Computed values

YTaB4 [P6/mmm] by r²SCAN → resistivity times mean free path along worst axis 28.9 ×10⁻¹⁶ Ω m²
Mg3Ni2Ga9 [Immm] by r²SCAN → volume 16.1 Å³/atom
C₃₂H₂₈Cu₂N₄O₁₂ [P1̄, #2] by r²SCAN+rVV10 → electrons per atom (filled shells, C 2p) 2.6, band centre from the valence band top (filled shells, C 2p) -5.33 eV, electrons per atom (filled shells, O 2p) 4.8, band centre from the valence band top (filled shells, O 2p) -3.72 eV
Y₂Ir₄InSn₃ [P4̄m2, #115] by r²SCAN → resistivity times mean free path along worst axis 22.7 ×10⁻¹⁶ Ω m²
In₃Te₃I [Pnma, #62] by r²SCAN+rVV10 → band centre from the valence band top (filled shells, Te 5p) -2.09 eV, electrons per atom (filled shells, I 5p) 5.3, band centre from the valence band top (filled shells, I 5p) -1.58 eV
BaPH [R3m, #160] by r²SCAN shifted to the HSE06 gap → refractive index at 589 nm (across c) 2.96, refractive index at 589 nm (along c) 2.77
Ag₂NiO₂ [C2/m, #12] by r²SCAN → states at the Fermi level per eV per atom of its element (Ag 4d) 0.048, states at the Fermi level per eV per atom of its element (Ni 3d) 0.56, states at the Fermi level per eV per atom of its element (O 2p) 0.34
Ba₁₄Sn₃As₁₂ [R3, #146] by r²SCAN+rVV10 → mean Bader charge (Ba) 1.29 e, mean Bader charge (Sn) 0.33 e, mean Bader charge (As) -1.59 e
Tl₂Cr₃Te₆ [C2/m, #12] by r²SCAN+rVV10 → resistivity times mean free path along worst axis 70.9 ×10⁻¹⁶ Ω m², spin polarisation of current 35 %
Mg₂Ag₃In [Cmmm, #65] by r²SCAN → interband ε2 (3 eV) 8.0, interband ε2 (5 eV) 1.8
Ni₂CrTi₃(PO₄)₆ [R3, #146] by r²SCAN+U → electrons per atom (filled shells, P 3p) 1.0, band centre from the valence band top (filled shells, P 3p) -7.87 eV, electrons per atom (filled shells, O 2p) 5.0, band centre from the valence band top (filled shells, O 2p) -5.63 eV
LiCrGe₂O₆ [C2/c, #15] by r²SCAN+U → elastic constant (C11) 182 GPa, elastic constant (C12) 89.7 GPa, elastic constant (C13) 99.8 GPa, elastic constant (C22) 156 GPa, elastic constant (C23) 70.3 GPa, elastic constant (C33) 213 GPa
BaCa₃F₈ [Pm3̄m, #221] by r²SCAN shifted to the HSE06 gap → refractive index at long wavelengths 1.48, electronic permittivity 2.19, refractive index at 589 nm 1.49, Abbe number 99, onset of direct absorption at 1 per μm 9.07 eV, calculated onset above band gap 0.49 eV
NaEuTl₂ [Fm3̄m, #225] by r²SCAN → electrons per atom (filled shells, Eu 5d) 1.8, band centre from the Fermi level (filled shells, Eu 5d) -2.52 eV, electrons per atom (filled shells, Eu 4f) 6.8, band centre from the Fermi level (filled shells, Eu 4f) -0.39 eV, electrons per atom (filled shells, Tl 6s) 1.4, band centre from the Fermi level (filled shells, Tl 6s) -6.42 eV
YbRh₂Ge₂ [I4/mmm, #139] by r²SCAN → states at the Fermi level per eV per atom of its element (Yb 5d) 0.29, states at the Fermi level per eV per atom of its element (Yb 4f) 1.00, states at the Fermi level per eV per atom of its element (Rh 4d) 0.30, states at the Fermi level per eV per atom of its element (Ge 4s) 0.026, states at the Fermi level per eV per atom of its element (Ge 4p) 0.19
Ca₃PtAl₃Sn₂ [P6̄2m, #189] by r²SCAN → nearest neighbours (Pt–Al) 2.73 Å, nearest neighbours (Al–Sn) 2.92 Å, nearest neighbours (Ca–Pt) 2.98 Å
La₂Sc₄Sn₃O₂ [I4/mmm, #139] by r²SCAN → volume 22.6 Å³/atom
Sc₂Nb₄In₃C₃ [C2/c, #15] by r²SCAN → electrons per atom (filled shells, Sc 3d) 1.8, band centre from the Fermi level (filled shells, Sc 3d) -2.42 eV, electrons per atom (filled shells, Nb 4d) 4.1, band centre from the Fermi level (filled shells, Nb 4d) -3.02 eV, electrons per atom (filled shells, In 5s) 1.1, band centre from the Fermi level (filled shells, In 5s) -5.65 eV
W3P [I-42m] by r²SCAN → bulk modulus 309 GPa
NiVAsO6 [P-31c] by HSE06 → calculated band gap 2.53 eV
Cs₂Cd(SeO₃)₂ [R3̄m, #166] by r²SCAN → bulk over shear modulus 2.20, longitudinal sound speed 3.70 km/s, transverse sound speed 1.97 km/s, mean sound speed 2.20 km/s, Debye temperature 246 K, minimum lattice thermal conductivity 0.60 W/(m K)
CaSc₃Ru₂ [P4/mmm, #123] by r²SCAN → field gradient Vzz (Ca) -1.94 ×10²¹ V/m², field gradient's asymmetry (Ca) 0.00, quadrupole coupling size (Ca) 1.92 MHz, highest NQR line (Ca) 0.411 MHz, field gradient Vzz (Ru) 3.15 ×10²¹ V/m², field gradient's asymmetry (Ru) 0.00
MnSnSbO₆ [C2/c, #15] by r²SCAN+U → field gradient Vzz (Sb) 8.72 ×10²¹ V/m², field gradient's asymmetry (Sb) 0.31, quadrupole coupling size (Sb) 114 MHz, highest NQR line (Sb) 33.7 MHz
MgCu₉In₂ [R3̄m, #166] by r²SCAN → quadrupole coupling size (In) 50.9 MHz, highest NQR line (In) 8.48 MHz